DFT results

formula	case	method	remark	result
wurtzite AlN co-doped with Li (2.08% of cation sites) and Ti (4.17% of cation sites)	zero pressure, single Al45Ti2LiN48 SQS realization, lowest switching path found with all atoms free to move independently, 48 f.u.	r²SCAN+rVV10	-	volume per cation at the transition state 21.30 Å3; c/a ratio at the transition state 1.609; computed Eg (at the transition state) 2.6 eV
polar Pca2₁ phase of HfO2 with 12.5 cat.% Ce	(111) film, -2% biaxial strain, Hf28Ce4O64 SQS cell, homogeneous polarization switching via the tetragonal phase	r²SCAN+rVV10	the tetragonal structure is distorted	volume per cation at the transition state 34.14 Å3; computed Eg (at the transition state) 2.5 eV